DFT results

Q: What does r2SCAN+rVV10 give for CaPdAuGa2 (space group P4/nmm)?
A: The formation energy from the elements is -0.70 eV atom⁻¹.

Task: estimate the HSE06 result for a neutral Be vacancy in Cs4BeP2 (space group R-3m) (28-atom cell, from the pure elements) (remark: doubtful: it includes the strain energy of another functional's geometry).
Answer: defect formation enthalpy ΔHf 1.64 eV

Q: What does r2SCAN give for the (11-20) surface of La3P2 (space group R-3m) (6.2 Å film)?
A: The work function φ is 2.77 eV.

Q: What does PBEsol give for the (110) surface of Ca4Au5In (space group P4/mmm) (7.6 Å film)?
A: The γ_surf is 0.67 J m-2.

Q: What does HSE06 give for TlCNS (space group Pbcm)?
A: The computed minimum vertical band gap is 3.081 eV.

Q: What does BEEF-vdW give for the (10-10) face of TiTa6Nb2 (space group P-3m1) (film 8.0 angstroms in thickness)?
A: The γ_surf is 2.67 J m-2.

Q: What does LDA give for a substitutional Cl impurity at the S site in CsCuS (space group Cmcm) (substitution level 1/12) (remark: doubtful: it includes the strain energy of another functional's geometry)?
A: The substitution energy E_sub is 1.22 eV.

Experiment gives undoped ZrSiO4 (body-centred tetragonal, I41/amd) a band gap of 6.5 eV (approximate experimental value).
Task: estimate the HSE06 result for a substitutional Zn impurity at the Si site in reidite (ZrSiO4) (space group I41/a) (substitution level 1/8).
Answer: computed largest spacing between adjacent energy levels near the Fermi level 4.855 eV, total magnetic moment per cell 2 μ_B and largest atomic spin magnetic moment 0.321 μ_B